Computed values

In the lab, Ge (Fd-3m) shows a Knoop hardness of 800 kgf/mm², or 7.85 GPa (diamond, 298 K), a longitudinal speed of sound of 5400 m/s, or 5.4 km/s (low frequency), a transverse speed of sound of 3.1 km/s (293 K) and a Debye temperature of 378 K (diamond). Tersoff (force field) predicts that diamond-cubic germanium (space group No. 227) has a Vickers hardness (empirical estimate) of 8.746 GPa, a longitudinal speed of sound in a polycrystal of 5.359 km/s, a transverse speed of sound in a polycrystal of 3.296 km/s and an elastic Debye temperature of 382.9 K.
Experiment gives InSb (F-43m) a Knoop hardness of 2.2 GPa, a longitudinal speed of sound of 3.8 km/s, a transverse speed of sound of 1.91 km/s (293 K) and a Debye temperature of 200 K (zincblende, from elastic constants). PBEsol gives indium(III) antimonide-I a Vickers hardness (empirical estimate) of 3.208 GPa, a longitudinal speed of sound in a polycrystal of 3.553 km/s, a transverse speed of sound in a polycrystal of 1.926 km/s and an elastic Debye temperature of 196.9 K.